First-principles data

Crystal, Space group, System, Theory, Remark, Result
Mg2ZnO3, "Immm, No. 71", "(001) biaxial strain, ε = +4.5%", PBEsol, -, average electron effective mass 0.27 m_e
CaZn2P2, "P-3m1, No. 164", "(11-20) biaxial strain, ε = +1.5%", PBE+D3, -, hole effective mass (harmonic mean over directions) 0.228 m_e; strain energy 4.019 meV atom⁻¹; ⟨σ∥⟩ (tension positive) 2.255 GPa
GaAlPSb, Pmm2, -, GW (G0W0@PBEsol), "doubtful: the step to a band edge, which was taken from another method's bands, may not hold here", calculated energy gap 0.78 eV
Ta3Nb3Pb2, "R32, No. 155", "+2.4% equibiaxial strain in (0001), other strain components zero", PBE, -, mean nearest-neighbour (NN) spacing 2.814 angstrom; min. Pb–1NN distance 3.046 angstrom; longest Pb–neighbour distance in the first coordination sphere 3.072 angstrom